amorphous In-Ga mixed oxide with a molar In-to-Ga ratio of 3:1, Ga atom (bonded to 4 O; 3.98 Å from the defect) at interstitial H (charge -1; as a hydroxyl; nearest metals In at 2.5 Å, In at 2.7 Å, In at 2.7 Å, In at 2.7 Å and In at 2.8 Å) by LAK on r2SCAN geometries (remark: such values missed their lab check; a learned potential made the glass; it may ionize in a larger cell; metals trap two of the electrons, and in HSE06 such forms are almost never as stable as charge +1) => quadrupole coupling C_Q of ⁷¹Ga -18.1 MHz
non-crystalline InGaZnO4, Ga atom (bonded to 5 O; 3.42 Å from the defect) at an O vacancy (charge +2; the missing O was bonded to 3 In and 1 Zn; nearest metals In at 2.2 Å, In at 2.4 Å, Zn at 2.5 Å, In at 2.5 Å and Zn at 3.1 Å) by LAK on r2SCAN geometries (remark: such values missed their lab check; a learned potential made the glass) => quadrupole coupling C_Q of ⁷¹Ga -22.8 MHz
amorphous In-Ga oxide (In:Ga = 2:1), Ga atom (bonded to 5 O; 3.30 Å from the defect) at an O vacancy (charge 0; the missing O was bonded to 2 In and 1 Ga; nearest metals In at 1.7 Å, In at 1.7 Å, Ga at 2.6 Å, Ga at 3.1 Å and Ga at 3.3 Å) by HSE06 on r2SCAN geometries (remark: such values missed their lab check; a learned potential made the glass; it may ionize in a larger cell) => quadrupole coupling C_Q of ⁷¹Ga -24.5 MHz
amorphous In-Ga-Zn oxide (In:Ga:Zn = 1:4:1), Ga atom (bonded to 4 O; 1.72 Å from the defect) at an O vacancy (charge +2; the missing O was bonded to 1 In and 2 Ga; nearest metals Ga at 1.7 Å, Ga at 2.1 Å, In at 2.8 Å, Zn at 3.0 Å and Ga at 3.4 Å) by r2SCAN meta-GGA (remark: such values missed their lab check; a learned potential made the glass) => quadrupole coupling C_Q of ⁷¹Ga -15.5 MHz, field-gradient asymmetry η 0.63
non-crystalline Ga2O3, Ga atom (bonded to 5 O; 2.12 Å from the defect) at an O vacancy (charge +2; the missing O was bonded to 3 Ga; nearest metals Ga at 2.0 Å, Ga at 2.1 Å, Ga at 2.7 Å, Ga at 3.0 Å and Ga at 3.0 Å) by r2SCAN meta-GGA (remark: such values missed their lab check; a learned potential made the glass) => quadrupole coupling C_Q of ⁷¹Ga 26.4 MHz, field-gradient asymmetry η 0.29
amorphous Ga-Zn oxide (Ga:Zn = 1:2), Ga atom (neighbours O at 1.92, 1.93, 1.96 and 1.99 Å; H at 1.62 Å; nearest metal Zn at 2.97 Å; 1.62 Å from the defect) at an O vacancy holding two H (charge 0; as two H on metals; the missing O was bonded to 1 Ga and 3 Zn; nearest metals Zn at 1.6 Å, Ga at 1.9 Å, Zn at 1.9 Å, Zn at 3.0 Å and Zn at 3.2 Å) by HSE06 on r2SCAN geometries (remark: such values missed their lab check; a learned potential made the glass; the sign means little, as η is near 1) => quadrupole coupling C_Q of ⁷¹Ga 16.9 MHz, field-gradient asymmetry η 0.91